formula & space group & system & theory & remark & result \\
\hline
La3In3Sc2O12 & R3 & - & r2SCAN meta-GGA & - & m_e* 0.45 mₑ \\
NbTaW7 & Fmm2 & - & MACE-MPA-0 (machine-learned potential) & - & E_form -0.1 eV per atom \\
KLuO2(11-20) surface & R-3m & 5.0 Å slab & HSE06 hybrid DFT & - & avg. NN distance r_NN 2.306 Å; vertical distance between the film's topmost and bottommost nuclei 3.856 Å; shortest interatomic distance d_min 2.109 Å \\
BeY3CrS7 & P63 & Sb_{S} (site 2 of 3), 1-in-14 replacement & r2SCAN meta-GGA & not the ground state & total magnetization of the cell 5 μ_B; largest local magnetic moment (spin contribution) 2.931 μ_B \\
Ge6TeSe5 & Cm & (010) surface, 17.8 Å film & r2SCAN meta-GGA & - & calculated band gap 0.8 eV \\
Zr5C2N3(110) surface & I4/mmm & 6.9 Å slab & r2SCAN meta-GGA & - & workfunction 2.7 eV \\
PdCu4Sb & F-43m & - & HSE06 hybrid DFT & - & density of electronic states g(E) within roughly 0.4 eV on either side of the Fermi level 0.339 states/eV per atom \\
CsCl-type TiRu & - & Nb_{Ti}, 1-in-16 replacement & HSE06 hybrid DFT & doubtful & substitution energy 1.2 eV \\
Pb3ZnSTe3 & Amm2 & - & GAM & doubtful: it relaxed to a cell whose proportions differ from the given one's by over 8% & volume 37 Å^3/atom \\
Mg2LaZn2 & - & film with its surfaces parallel to the (100) planes, ca. 9 Å thick, in the ordered crystal's own setting, outermost La sites occupied by Sc & r2SCAN meta-GGA & - & workfunction 3.6 eV \\
BaSr2Te3 & C2/c & - & GAM & - & direction-averaged hole mass m_h (harmonic mean) 0.398 mₑ \\
MgYAl(10-10) surface & P-62m & 19.0 Å slab & HSE12s & - & workfunction 3.3 eV \\
RuAgBi2O6 & R3 & F_{i}⁰, supercell size: 30 atoms & N12 & doubtful: the moment doesn't fit the electron count, so bands are partly filled on this k-mesh & total magnetization of the cell 3.888 μ_B; largest local magnetic moment (spin contribution) 1.665 μ_B \\
Zr2TiMoC4 & R3m & Ge_{C} (next to 3 Mo and 3 Zr), 1-in-16 replacement & PET-OMAD-S (machine-learned potential) & doubtful: the cell, or its vacuum, may be too small for this result & substitution energy 1.9 eV \\
Ir2CoAl & - & film with its surfaces parallel to the (11-20) planes, thickness of about 8 Å, with substitution of the outermost Al by Zn & r2SCAN meta-GGA & doubtful & workfunction 4.7 eV \\
Ca2AgO6At & R3 & Se_{At}, 1-in-4 replacement & PET-MAD-S 1.6 (machine-learned potential) & - & substitution energy -1.3 eV \\
LiCrBr4 & P2/m & freestanding sheet, 1L nanosheet & r²SCAN+rVV10 & - & m_e* 1.16 mₑ \\
TiTaNbRu3(110) surface & P4mm & 6.5 Å slab & r²SCAN+SOC & - & workfunction 4.6 eV \\
VPd & P4/nmm & (001) surface, 17.8 Å film & DFT (PBEsol) & - & density of electronic states g(E) within roughly 0.2 eV on either side of the Fermi level 1.238 states/eV per atom \\
Tl4InI5 & Immm & (010) surface, 6.9 Å film & HSE06 hybrid DFT & - & avg. NN distance r_NN 3.285 Å; vertical distance between the film's topmost and bottommost nuclei 3.438 Å; shortest interatomic distance d_min 3.227 Å \\
TiMn2O6 & P-31m & - & DFT (PBEsol) & not the ground state & E_form -2.2 eV per atom \\
VMo2CrN4 & P-6m2 & - & MACE-MPA-0 (machine-learned potential) & - & volume 9 Å^3/atom \\
BaVSn2F8(010) surface & P-1 & 5.5 Å slab & r2SCAN meta-GGA & - & ionisation energy 3.3 eV \\
BaSr2Cu3As3 & R32 & - & PET-MAD-S 1.6 (machine-learned potential) & - & volume 23 Å^3/atom \\